HSE06 run on zinc-blende GaP, Si_Ga-V_P, charge -1, spin 1/2, about C1 symmetry, nucleus: P with 4 Ga at 2.35 to 2.41 Å, 2.41 Å from the atom with the most spin (remark: a lower, rearranged state exists; the isotropic part lacks core polarization) finished: smallest-magnitude principal value of the ³¹P hyperfine tensor = 135 MHz, ³¹P hyperfine parameter Ayy (principal value of intermediate magnitude) = 138 MHz, largest-magnitude eigenvalue of A(³¹P) = 195 MHz